Simulation summary

amorphous As2Se3, reaction As-As + HF → As-F + H-As of one molecule with one As-As bond, at one 2.46 Å bond picked as typical, with the attacked As bonded to 2 Se and 1 As, and the leaving As to 2 Se and 1 As at angles of 88° and 105° to the bond, with the molecule beside it, before it reacts | r²SCAN+rVV10 (remark: a learned potential made the glass) | Bader effective charge of the As being attacked: 0.37 e | q_Bader(leaving As): 0.35 e | Bader charge of the fluorine from the molecule: -0.82 e | Bader effective charge of the H atom that undergoes transfer: 0.72 e